GGA-PBE gives monoclinic Cd<sub>6</sub>SSe<sub>2</sub>Te<sub>3</sub> (space group Cm) a formation enthalpy of -0.51 eV atom⁻¹.
PBE+U gives hexagonal Ni<sub>7</sub>Eu<sub>2</sub>LuC<sub>2</sub> (space group P6<sub>3</sub>/mmc) a formation enthalpy of -0.15 eV atom⁻¹.
SevenNet-l3i5+D3(BJ) (machine-learned potential) predicts that hexagonal AlYSc<sub>2</sub>O<sub>6</sub> (space group P-6m2) has a formation enthalpy of -3.27 eV atom⁻¹.
rev-vdW-DF2 gives tetragonal FeNiSe<sub>2</sub> (space group P-4m2) (remark: not the ground state) a formation enthalpy of -0.26 eV atom⁻¹.
GGA-PBE predicts that PbHfO2S (space group P4/mmm) has a formation enthalpy of -2.02 eV atom⁻¹.
rSCAN predicts that Ge2ZrTiO6 (space group Fm-3m) (remark: doubtful: it includes the strain energy of another functional's geometry) has a formation enthalpy of -2.19 eV atom⁻¹.
RPBE predicts that tetragonal SnGaCu (space group I4mm) (remark: doubtful: it includes the strain energy of another functional's geometry) has a formation enthalpy of 0.13 eV atom⁻¹.
r²SCAN predicts that monoclinic TiC<sub>3</sub>O<sub>8</sub> (space group C2) has a formation enthalpy of -1.48 eV atom⁻¹.